Calculated properties

cesium tin tribromide [No. 36]
functional: HSE06
calculated band gap E_g: 4.02 eV

vanadium(V) oxide [No. 12]
functional: HSE06
calculated band gap E_g: 3.54 eV
lab value: V2O5 (Pmmn): band gap 2.34 eV